DFT results

crystal & space group & case & theory & remark & result \\
\hline
Mg$_3$Cd$_2$HgTe$_6$ & Cm & -3% uniaxial strain along [100] & vdW-DF2 & - & harmonic mean of the directional hole effective masses 0.243 m_e \\
Na$_5$H$_4$F & R-3m & -1% biaxial strain in the (0001) plane & DD-r2SCANH & - & calculated lowest direct bandgap 7.207 eV \\
Ta$_3$TiC$_4$ & Pm-3m & - & PET-MAD-S 1.6 (machine-learned potential) & - & ΔH$_f$ -0.85 eV/atom \\
AuSn$_4$ & I4$_1$/a & - & LDA & doubtful: it includes the strain energy of another functional's geometry & ΔE (vs. Ccce phase) 49.40 meV per atom \\
PtNi$_3$Cu$_2$ & P-3m1 & - & HSE06 & - & near-Fermi-level density of states (DOS, window half-width ≈ 0.4 eV) 0.235 states/eV per atom; spin polarization near the Fermi level -9.29 %; maximum local spin moment 1.010 Bohr magnetons \\
K4WO5 & I4 & - & HSE06 & - & calculated lowest direct bandgap 4.781 eV \\
BaAgAuSiTe$_3$Se & P1 & - & LDA & doubtful: it includes the strain energy of another functional's geometry & ΔH$_f$ -0.50 eV/atom \\
Ru$_2$SiGe & P-3m1 & - & PBEsol & - & near-Fermi-level density of states (DOS, window half-width ≈ 0.4 eV) 0.233 states/eV per atom \\
SrAl$_2$As$_2$ & R-3m & - & WC & - & ΔH$_f$ -0.67 eV/atom \\
TaWMoN3 & R3 & - & PBEsol & - & ΔH$_f$ -0.75 eV/atom \\
BaLiBi & P6$_3$/mmc & - & r²SCAN & - & harmonic mean of the directional hole effective masses 0.204 m_e \\
GeSe & P6$_3$/mmc & at 1 GPa & vdW-DF-cx & - & near-Fermi-level density of states (DOS, window half-width ≈ 0.2 eV) 0.130 states/eV per atom \\
LaSH & P-6m2 & on the lattice of YSH & r²SCAN & - & calculated band gap E$_g$ 2.40 eV \\
Ta$_2$Cu$_3$ & P4/nmm & - & PBEsol & - & unit-cell parameter a 2.765 Å; unit-cell edge length c 18.27 Å; ρ$_{calc}$ 13.14 g/cm3; mean distance to the closest neighbouring atom 2.580 Å \\
Ta$_2$WO$_8$ & Cm & - & LDA & - & near-Fermi-level density of states (DOS, window half-width ≈ 0.4 eV) 0.068 states/eV per atom \\
ZnPd$_2$In & Fm-3m & - & PBEsol & - & K$_0$ 152 GPa \\